compound & space group & theory & result \\
\hline
tetragonal Hf2MoIr & P4/mmm & r2SCAN meta-GGA & stiffness coefficient c11 298 GPa; stiffness coefficient c12 142 GPa; stiffness coefficient c13 153 GPa; stiffness coefficient c33 291 GPa; stiffness coefficient c44 80.4 GPa; stiffness coefficient c66 120 GPa \\
rhombohedral ScHf3Zr3N8 & R-3m & r2SCAN meta-GGA & stiffness coefficient c11 476 GPa; stiffness coefficient c12 123 GPa; stiffness coefficient c13 139 GPa; stiffness coefficient c33 457 GPa; stiffness coefficient c44 190 GPa; stiffness coefficient c14 -22.2 GPa \\
cubic SrPtP & P2_13 & r2SCAN meta-GGA & stiffness coefficient c11 129 GPa; stiffness coefficient c12 77.5 GPa; stiffness coefficient c44 42.3 GPa \\
krausite (KFe(SO4)2·H2O) & - & r2SCAN+U & stiffness coefficient c11 49.6 GPa; stiffness coefficient c12 26.8 GPa; stiffness coefficient c13 13.7 GPa; stiffness coefficient c22 146 GPa; stiffness coefficient c23 19.2 GPa; stiffness coefficient c33 44.9 GPa \\